{"compound": "TlTi2F7", "space_group": "Cmmm", "method": "r2SCAN+U", "EFG Vzz (Tl) [×10²¹ V/m²]": -6.13, "electric field gradient asymmetry η at the thallium nucleus": 0.87, "EFG Vzz (Ti) [×10²¹ V/m²]": 7.28, "electric field gradient asymmetry η at the titanium nucleus": 0.10, "unsigned quadrupole coupling constant (QCC) of Ti [MHz]": 43.5, "highest ν_NQR(Ti) [MHz]": 9.31}
{"compound": "Bi3Ba6O", "space_group": "#36", "method": "r2SCAN+rVV10", "EFG Vzz (O) [×10²¹ V/m²]": -0.63, "electric field gradient asymmetry η at the oxygen nucleus": 0.09, "unsigned quadrupole coupling constant (QCC) of O [MHz]": 0.388, "highest ν_NQR(O) [MHz]": 0.116}
{"compound": "IrBaNaH6", "space_group": "#216", "method": "DFT-r2SCAN", "EFG Vzz (Na) [×10²¹ V/m²]": 0.00, "EFG Vzz (Ba) [×10²¹ V/m²]": 0.00, "EFG Vzz (Ir) [×10²¹ V/m²]": 0.00, "EFG Vzz (H) [×10²¹ V/m²]": 1.17, "electric field gradient asymmetry η at the hydrogen nucleus": 0.17, "unsigned quadrupole coupling constant (QCC) of H [MHz]": 0.081}
{"compound": "Pb3CrLa5", "space_group": "#189", "method": "DFT-r2SCAN", "EFG Vzz (Cr) [×10²¹ V/m²]": -1.81, "electric field gradient asymmetry η at the chromium nucleus": 0.00, "unsigned quadrupole coupling constant (QCC) of Cr [MHz]": 6.57, "highest ν_NQR(Cr) [MHz]": 3.29}